{"formula": "CuMoO4 (cupric molybdate)", "sg": "P-1", "xc": "r2SCAN", "electron effective mass at 9° from the a axis [m_e]": 6.2, "electron effective mass me* at 14° from the (001) normal [m_e]": 18}
{"formula": "α-SnSe", "sg": "Pnma", "xc": "r2SCAN+rVV10", "electron m* (∥ b) [m_e]": 0.17, "electron mass parallel to the c-axis [m_e]": 0.19, "electron effective mass along the a axis [m_e]": 0.50}
{"formula": "Ni2Ge3O8", "sg": "C2/m", "xc": "r2SCAN+U", "electron m* (∥ b) [m_e]": 0.37, "effective electron mass at 23° to the c direction [m_e]": 0.40, "electron effective mass at 23° from the normal to the bc plane [m_e]": 0.49}
{"formula": "Mn5TiO12", "sg": "C2/m", "xc": "r2SCAN+U+rVV10", "electron effective mass at 9° from the a axis [m_e]": 1.2, "electron m* (∥ b) [m_e]": 1.2, "electron effective mass me* at 9° from the (001) normal [m_e]": 3.2}
{"formula": "Bi4TeS5", "sg": "C2/m", "xc": "r2SCAN+rVV10", "electron mass parallel to the c-axis [m_e]": 0.099, "electron m* (∥ b) [m_e]": 0.16, "me* (⊥ bc) [m_e]": 1.7}
{"formula": "TlCuRhCl6", "sg": "C2", "xc": "r2SCAN+rVV10", "electron effective mass me* at 14° from the (001) normal [m_e]": 2.6, "electron m* (∥ b) [m_e]": 6.7, "electron effective mass at 14° from the a axis [m_e]": 10}
{"formula": "C12H13N3O2S", "sg": "P-1", "xc": "r2SCAN+rVV10", "effective electron mass at 25° to the [1−1−1] direction [m_e]": 1.3, "effective electron mass at 17° to the [111] direction [m_e]": 1.8, "effective electron mass at 14° to the [1−11] direction [m_e]": 4.2}
{"formula": "Cs2LiH3", "sg": "Cmcm", "xc": "r2SCAN", "electron m* (∥ b) [m_e]": 0.70, "electron effective mass along the a axis [m_e]": 0.82, "electron mass parallel to the c-axis [m_e]": 0.83}
{"formula": "Sr2Ni(BO3)2", "sg": "C2/m", "xc": "r2SCAN+U", "electron effective mass me* at 11° from the (001) normal [m_e]": 13, "electron effective mass at 11° from the a axis [m_e]": 20, "electron m* (∥ b) [m_e]": 21}
{"formula": "LiBeN", "sg": "P21/c", "xc": "r2SCAN", "effective electron mass at 4° to the c direction [m_e]": 0.40, "electron effective mass at 4° from the normal to the bc plane [m_e]": 0.68, "electron m* (∥ b) [m_e]": 0.85}
{"formula": "stannite-type CZSiS", "xc": "r2SCAN", "in-plane electron effective mass m*ab [m_e]": 0.24, "electron mass parallel to the c-axis [m_e]": 0.32}
{"formula": "Cs3RbAu2Bi2", "sg": "Pm", "xc": "r2SCAN+rVV10", "effective mass of electrons in the [10−1] direction [m_e]": 0.35, "electron effective mass perpendicular to that direction [m_e]": 0.29}
{"formula": "Ba3Sn2As4", "sg": "C2/c", "xc": "r2SCAN+rVV10", "electron m* (∥ b) [m_e]": 0.24, "electron effective mass at 12° from the a axis [m_e]": 0.50, "electron effective mass me* at 12° from the (001) normal [m_e]": 3.9}
{"formula": "C9H12N2O5", "sg": "P21", "xc": "r2SCAN+rVV10", "electron m* (∥ b) [m_e]": 12, "electron effective mass at 17° from the normal to the bc plane [m_e]": 19, "effective electron mass at 17° to the c direction [m_e]": 31}
{"formula": "TiSi2O6", "sg": "Pbca", "xc": "r2SCAN", "electron mass parallel to the c-axis [m_e]": 7.6, "electron effective mass along the a axis [m_e]": 11}
{"formula": "ErPN2", "sg": "P21/m", "xc": "r2SCAN", "electron m* (∥ b) [m_e]": 0.12, "electron effective mass at 11° from the a axis [m_e]": 0.95, "electron effective mass me* at 11° from the (001) normal [m_e]": 2.9}
{"formula": "Sr2CeThN4", "sg": "P2/m", "xc": "r2SCAN", "electron m* (∥ b) [m_e]": 4.0, "electron effective mass me* at 5° from the (001) normal [m_e]": 6.3, "electron effective mass at 5° from the a axis [m_e]": 11}
{"formula": "PdGeTe3", "sg": "C2/m", "xc": "r2SCAN+rVV10", "effective electron mass at 2° to the c direction [m_e]": 0.22, "electron m* (∥ b) [m_e]": 0.32, "electron effective mass at 2° from the normal to the bc plane [m_e]": 0.71}
{"formula": "LaCoS3", "sg": "Pnma", "xc": "r2SCAN", "electron m* (∥ b) [m_e]": 0.84, "electron mass parallel to the c-axis [m_e]": 1.4, "electron effective mass along the a axis [m_e]": 2.0}
{"formula": "C10H6CrO5", "sg": "P-1", "xc": "r2SCAN+rVV10", "conduction-band effective mass at 4° to the b direction [m_e]": 10, "electron effective mass at 6° from the normal to the bc plane [m_e]": 16}
{"formula": "Na2SnTeO6", "sg": "P21/c", "xc": "r2SCAN", "electron m* (∥ b) [m_e]": 0.46, "electron effective mass me* at 3° from the (001) normal [m_e]": 0.49, "electron effective mass at 3° from the a axis [m_e]": 0.55}
{"formula": "LiTlZrF6", "sg": "P-31c", "xc": "r2SCAN", "in-plane electron effective mass m*ab [m_e]": 1.7, "electron mass parallel to the c-axis [m_e]": 2.4}
{"formula": "KRaBiO4", "sg": "I4mm", "xc": "r2SCAN", "in-plane electron effective mass m*ab [m_e]": 0.60, "electron mass parallel to the c-axis [m_e]": 0.89}
{"formula": "RbTbS2", "sg": "R-3m", "xc": "r2SCAN+rVV10", "in-plane electron effective mass m*ab [m_e]": 0.48, "electron mass parallel to the c-axis [m_e]": 0.67}
{"formula": "C14H20Cl2N4O4", "sg": "P-1", "xc": "r2SCAN+rVV10", "effective electron mass at 19° to the b* axis [m_e]": 4.8, "electron effective mass at 17° from the a axis [m_e]": 14}
{"formula": "Rb2MoS3", "sg": "P-1", "xc": "r2SCAN+rVV10", "effective electron mass at 17° to the [1−11] direction [m_e]": 4.4, "effective electron mass at 22° to the [10−1] direction [m_e]": 4.9, "conduction-band effective mass at 14° to the b direction [m_e]": 6.6}
{"formula": "Yb2WO6", "sg": "P2/c", "xc": "r2SCAN", "electron effective mass at 5° from the a axis [m_e]": 42}
{"formula": "CsRbGa3", "sg": "I4/mmm", "xc": "r2SCAN", "in-plane electron effective mass m*ab [m_e]": 0.11, "electron mass parallel to the c-axis [m_e]": 0.92}
{"formula": "Li5BSe4", "sg": "Pmmn", "xc": "r2SCAN", "electron effective mass along the a axis [m_e]": 0.55, "electron m* (∥ b) [m_e]": 0.60, "electron mass parallel to the c-axis [m_e]": 1.4}
{"formula": "Na2VBr2Cl2", "sg": "Cmmm", "xc": "r2SCAN+U+rVV10", "electron mass parallel to the c-axis [m_e]": 1.4, "electron m* (∥ b) [m_e]": 27, "electron effective mass along the a axis [m_e]": 46}
{"formula": "Cs3PdS2", "sg": "R-3c", "xc": "r2SCAN+rVV10", "in-plane electron effective mass m*ab [m_e]": 9.3, "electron mass parallel to the c-axis [m_e]": 6.2}
{"formula": "YAgSe2", "sg": "Cm", "xc": "r2SCAN", "electron effective mass at 2° from the normal to the bc plane [m_e]": 0.19, "electron effective mass perpendicular to that direction [m_e]": 0.31}